Computed values

With r2SCAN ΔSCF, we obtain for Ga on Al's site next to Li on Al's site in wurtzite AlN (P63mc) (charge -2, atom: Ga with 4 N at 1.88 to 1.98 Å, part of the defect) (remark: such values missed their lab check, which had only other elements) a Ga 2p core-level binding energy shift relative to substitutional Ga on the Al site in charge state 0 of -1.17 eV, a Ga 2p initial-state CLS vs. Ga_Al (q = 0) of -1.16 eV and a final-state screening term in ΔEB(Ga 2p) relative to Ga_Al(q = 0) of -0.01 eV.

With harmonic transition-state theory on RPBE//rev-vdW-DF2, we obtain for the reaction AlH(CH3)2* → Al(CH3)2* + H* on Al-terminated Al3Ta(110) precovered with 8.6 Cl per nm² (1.4 nm² cell) (remark: the layer has a lower arrangement that the search missed; the surface itself rearranges; counts from the reactant's rearranged layer; may include a further rebuilding of the surface; the barrier may be too low, as DFT didn't follow the whole path) a base-10 logarithm of the reaction probability per incident gas molecule at 300 °C, if not blocked by the layer of -10.0.

Calculations on the solution-phase Si-Si bond oxidation of Si(SiH3)(OH)2-SiH3 (Si cluster model, oxidizer: H2O2, solvent: water) (2 extra explicit H2O, [etchant] = 1 M, multistep oxidation pathway) with DLPNO-CCSD(T)/CBS//B3LYP-D4 plus ωB97M-V/SMD solvation (remark: this method missed its lab check; in ωB97M-V/SMD it lies below a neighboring minimum, so is no barrier from that side) yield a free energy of activation from the separated reactants to the first transition state at 25 °C (Si–O bond formation with 2 hydrogen transfers) of 88.7 kJ mol⁻¹ and a ΔG of TS2 vs. separated reactants (H transfer, 25 °C) of 84.2 kJ mol⁻¹.

Calculations on SiMe3(NMe2) adsorbed on Si(111), with one OH on each top Si atom (non-dissociative adsorption, θ = 0.87 nm⁻²) with ωB97M-V//r2SCAN+rVV10 (remark: not checked against measurements; an idealized termination) yield an adsorption energy (negative if bound) of -0.72 eV.

Calculations on the reaction O-H* + Fe(iPr-amd)2 → O-Fe(iPr-amd)* + HiPr-amd (first ligand exchange; iPr-amd = N,N'-diisopropylacetamidinato) on hydroxylated m-HfO2(-111), OH_t = 2.3 nm⁻² and OH_br = 2.3 nm⁻² (t = terminal, br = bridging) (1.31 nm² simulation cell) with r2SCAN+rVV10 (remark: crowded by its periodic images) yield a ΔZPE‡ (transition state minus adsorbed state) of -0.11 eV and a zero-point correction to ETS, with the separated reactants as the zero of energy of -0.12 eV.

With r2SCAN+rVV10 on rescaled rev-vdW-DF2 geometries, we obtain for subsurface interstitial F under the Si/Ti-terminated Ti5Si3(0001) surface (the most weakly bound atom of an adsorbed layer of 10.4 F atoms/nm² (5 per cell), with the others left on the surface, most stable site 2.15 to 4.3 Å deep) (remark: the same calculation in rev-vdW-DF2 missed its lab check on pure metals; the slab may have a lower magnetic state; reference state: metastable, as a structure with one of the layer's atoms under the surface lies lower) a relative energy vs. surface F of -1.00 eV.

Calculations on an O atom (neighbours Ga at 1.81 Å (which has 4 O), Ga at 1.85 Å (4 O), Ga at 2.17 Å (4 O); 2.59 Å from the defect) at an O vacancy with one H 2.6 Å away (charge -1; as H on metal; the missing O was bonded to 3 Ga; the metals nearest to the vacant site are Ga at 1.4 Å, Ga at 1.6 Å, Ga at 2.2 Å, Ga at 3.4 Å and Zn at 3.4 Å) in amorphous Ga-Zn oxide (Ga:Zn = 2:1) with r2SCAN (remark: not checked against measurements; a learned potential made the glass; metals trap two of the electrons; without the cell's charged background, about 0.2 eV higher per unit of positive charge; with the core hole its sign may differ) yield an initial-state chemical shift of the O 1s binding energy from its mean in the defect-free film of -0.17 eV and an initial-state O 1s core-level binding energy shift relative to the same atom in the defect-free structure of -1.10 eV.

With r2SCAN, we obtain for a Ga atom (bonded to 4 O; to 5 O without the defect; 3.20 Å from the defect) at an O vacancy holding one H (charge -1; as H on metal; the missing O was bonded to 1 In, 1 Ga and 2 Zn; nearest metals Zn at 1.3 Å, Ga at 1.9 Å, Zn at 1.9 Å, In at 2.6 Å and Ga at 3.2 Å) in amorphous InGaZnO4 cooled from the melt at 3 K/ps (remark: such values missed their lab check; a learned potential made the glass; it may ionize in a larger cell; metals trap two of the electrons, and in HSE06 such forms are almost never as stable as charge +1) a nuclear quadrupole coupling constant C_Q of ⁷¹Ga of -17.4 MHz and a quadrupolar asymmetry parameter ηQ of 0.69.

Calculations on a vacancy–vacancy defect pair (v_O–v_O) in zircon (ZrSiO4) (charge -3, spin 1/2, about C1 symmetry, nucleus: Si with 4 O at 1.59 to 1.64 Å, 3.21 Å from the atom with the most spin) with DD-PBE0 on HSE06 geometries yield a spin density integrated over the atom's Voronoi cell of 0.006 electrons.

With r2SCAN, we obtain for Ni impurity in tungsten (W) (No. 223) (remark: this method missed its lab check) an equilibrium activation enthalpy of interstitial diffusion, with its most stable site as the zero of energy of 4.80 eV.

Calculations on C hopping between interstitial positions in Al3Ni2 (No. 164) (along [001], the slowest diffusion direction) with r2SCAN + harmonic transition-state theory (remark: not checked against measurements) yield a base-10 logarithm of the Arrhenius prefactor for diffusion in m²/s at 400 °C of -6.5.

With harmonic transition-state theory on r2SCAN+rVV10//rev-vdW-DF2, we obtain for the reaction Ni(EtCp)2* → Ni(cyclo[C(CHCH3)CHCHCHCH])(EtCp)* + H* on Ni/Si-terminated NiSi(010) (axes b < a < c) (remark: the same calculation in rev-vdW-DF2 missed its lab check on barriers) a base-10 logarithm of the forward reaction rate constant in s⁻¹ at 200 °C of 5.9, a base-10 logarithm of the forward reaction rate constant in s⁻¹ at 300 °C of 7.1, a base-10 logarithm of the forward reaction rate constant in s⁻¹ at 400 °C of 8.0 and a log10 of the reactive sticking coefficient at 300 °C of 0.0.

With rev-vdW-DF2//r2SCAN+rVV10, we obtain for the ligand transfer F* + Al(C2H5)3 → C2H5* + AlF(C2H5)2, which hands C2H5 to a top Sc atom (originally bonded to 5 F) on fivefold-coordinated site on ScF3(100) (in-plane supercell area: 1.62 nm2) (remark: not checked against measurements; the product has a lower form) a ΔEr from isolated reactants to desorbed products of 1.15 eV and an E_des of the gaseous product of 1.84 eV.

Calculations on gaseous Ge(NMe2)2 (name: bis(dimethylamido)germanium) with binary-encounter-Bethe (BEB) theory on G0W0 levels//ωB97X-D3(BJ) (remark: not checked against measurements) yield a rate coefficient for ionization by electron impact (Maxwell–Boltzmann distribution, k_BT_e = 2 eV) of 9.7e-16 m³/s, a rate coefficient for ionization by electron impact (Maxwell–Boltzmann distribution, k_BT_e = 3 eV) of 6.1e-15 m³/s, a rate coefficient for ionization by electron impact (Maxwell–Boltzmann distribution, k_BT_e = 5 eV) of 3.4e-14 m³/s and a rate coefficient for ionization by electron impact (Maxwell–Boltzmann distribution, k_BT_e = 10 eV) of 1.6e-13 m³/s.

Calculations on O_N at the perfect basal screw dislocation in gallium nitride (GaN) (No. 186) (Burgers vector 1/3⟨11-20⟩, line along ⟨11-20⟩, core structure: shuffle set, in the middle of a six-membered ring, one defect per 12.7 Å of line) with r2SCAN (remark: this method missed its lab check in Si) yield a binding energy to the dislocation in charge state +1 (positive = attractive) of 0.63 eV.

Calculations on H_i close to the Ge(110)–GeO2 boundary (2.4 Å from interface 2 into the Ge, q = +1: bonded to 2 Ge, q = -1: bonded to 1 Ge) with HSE06 (remark: one site in one model; shallow levels aren't counted) yield a q(EF = E_VBM), Ge of 1 e and a charge state of lowest formation energy at the Ge conduction band minimum of -1 e.